DFT results

- Zn₃S₂Se (space group Cm), Se-site Cl (ClSe) (site 2 of 2), 1/6 substitution: PET-OMat-S (machine-learned potential) substitution energy 0.26 eV
- Al6As2PSb3 (space group Cm): PET-MAD-S 1.6+D3(BJ) (machine-learned potential) bulk modulus 61 GPa
- Hf₂N₂S (space group P6₃/mmc), (11-20) facet, 3.6 Å thick film: revPBE ionization potential 5.17 eV
- TiMoN₂ (space group C2/m), neutral vacancy on the N sublattice (VN) (next to 4 Mo and 2 Ti), relative to the pure elements, supercell of 32 atoms: PET-OMat-S (machine-learned potential) defect formation energy 2.41 eV
- antimony selenide, Sb-site Ge (GeSb) (6-fold site) in a sheet, 6.25% Ge-doped: PBE net spin moment of the cell 1 μB, largest spin moment on one atom 0.148 μB
- CsCl-type AlRu: revTPSS density of states within about 0.4 eV of the Fermi level 0.750 states/eV per atom
- ordered W₀.₅Mo₀.₅O₃ (space group P4mm), neutral vacancy on the W sublattice (VW), 32-atom supercell: PBE (remark: doubtful) net spin moment of the cell 3.984 μB, largest spin moment on one atom 1.745 μB
- Na3S2O (space group P3): PBEsol density 2.166 g/cm³, mean distance to the nearest neighbour 2.079 Å, lattice constant a 7.273 Å, lattice constant c 4.990 Å, mean distance from O to its nearest neighbour 1.699 Å, mean distance from S to its nearest neighbour 1.913 Å